Computed values

We ran DFT (r2SCAN) on Zr segregated at the Σ9 (114)[1-10] symmetric tilt grain boundary in bcc Mo (substituting for Mo 2.6 Å from the boundary plane, one solute atom per 0.84 nm²) (remark: this method missed its lab check) and found that its energy change on moving the solute from a substitutional site in bulk Mo to the segregation site is -0.08 eV.